Within DFT-HSE06, a Nb_Si center in diamond cubic Si (charge -1, spin 1, about Td symmetry, nucleus: Si with 3 Si at 2.34 Å and 1 Nb at 2.50 Å, 2.5 Å from the atom with the most spin, mean of 4 alike) (remark: the isotropic part lacks core polarization) is found to have a ²⁹Si a_iso of 31.3 MHz and an A_dip(²⁹Si) (A∥ = A_iso + 2A_dip) of 0.82 MHz.
The Mg_Si-V_Si complex in 4H-SiC (4H polytype, charge +1, spin 3/2, on the quasi-cubic site of Si and the quasi-cubic site of Si, about C1 symmetry, nucleus: Si with 4 C at 1.83 to 1.90 Å, 1.83 Å from the atom with the most spin) was studied in DFT-HSE06 (remark: a state with opposed spins is lower; the ground state is unsure; the isotropic part lacks core polarization), where its ²⁹Si a_iso equals 11.1 MHz and its A_dip(²⁹Si) (A∥ = A_iso + 2A_dip) equals 0.23 MHz.
A P_O center in quartz (SiO2) (space group P3221, No. 154) (charge 0, spin 1/2, about C1 symmetry, nucleus: Si with 3 O at 1.61 to 1.62 Å and 1 P at 2.17 Å, 2.17 Å from the atom with the most spin, mean of 2 alike) was studied in r²SCAN on HSE06 geometries (remark: the isotropic part lacks core polarization), where its ²⁹Si a_iso equals 31.2 MHz and its A_dip(²⁹Si) (A∥ = A_iso + 2A_dip) equals -1.07 MHz.
Within r²SCAN on HSE06 geometries, a Si_i center in zinc-blende Si0.5Ge0.5 (an ordered alloy, charge -1, spin 1/2, about C1 symmetry, nucleus: Si with 1 Si at 2.37 Å and 3 Ge at 2.41 to 2.42 Å, 2.92 Å from the atom with the most spin) (remark: the state is in doubt; probably depends on the cell's size; the isotropic part lacks core polarization) is found to have a ²⁹Si a_iso of -124 MHz and an A_dip(²⁹Si) (A∥ = A_iso + 2A_dip) of -2.82 MHz.